According to SCAN, a sheet of WMoTe4 has a conduction band minimum below the vacuum level of 3.59 eV.
At the HSE06@PBE level, a sheet of Cd2SSe (remark: doubtful) shows a conduction band minimum below the vacuum level of 4.47 eV.
According to HSE06, a 2D slab of Ge2SSe (remark: doubtful: the step to a band edge, which was taken from another method's bands, may not hold here) has a conduction band minimum below the vacuum level of 3.08 eV.
At the revPBE+D3(BJ) level, a 2D slab of GaS (uniaxial strain of +0.8% in the sheet plane, transverse to the shortest primitive vector) shows a conduction band minimum below the vacuum level of 3.67 eV.
At the HSE06@PBE level, a 2D slab of PtO2 shows a conduction band minimum below the vacuum level of 4.78 eV.
At the PBEsol level, a 2D slab of MoWSe4 shows a conduction band minimum below the vacuum level of 5.02 eV.
According to PBEsol, a 2D slab of BiSbSeTe2 has a conduction band minimum below the vacuum level of 4.48 eV.
According to LDA, a sheet of YOBr has a conduction band minimum below the vacuum level of 2.89 eV.
At the optB88-vdW level, a 2D slab of Al2Bi2As3I3 (remark: doubtful) shows a conduction band minimum below the vacuum level of 4.39 eV.
According to r2SCAN, a 2D slab of SrO has a conduction band minimum below the vacuum level of 0.95 eV.
According to r2SCAN, a sheet of InGaS2 (+0.5% biaxial strain in its plane) (remark: doubtful) has a conduction band minimum below the vacuum level of 4.48 eV.
According to optB88-vdW, a 2D slab of GeBi2Te4 (remark: doubtful) has a conduction band minimum below the vacuum level of 4.53 eV.
According to LDA, a 2D slab of SnGeTe2 has a conduction band minimum below the vacuum level of 4.04 eV.
At the revTPSS level, a sheet of HfNBr (+3% biaxial strain in its plane) shows a conduction band minimum below the vacuum level of 4.49 eV.
According to SCAN, a sheet of SnGeBi4Te8 (+2% uniaxial strain in its plane, at right angles to a shortest lattice vector) (remark: doubtful) has a conduction band minimum below the vacuum level of 4.98 eV.
At the HSE06@PBE level, a 2D slab of InCl3 shows a conduction band minimum below the vacuum level of 3.85 eV.